DFT results

Formula & System & Method & F(2p) character of the hole left by vertical ionisation [%] & r.m.s. radius of the orbital that loses an electron on vertical ionisation [Å] \\
\hline
gaseous LiF & name: lithium fluoride & ωB97M-V//ωB97X-D3(BJ) & 98 & 0.8 \\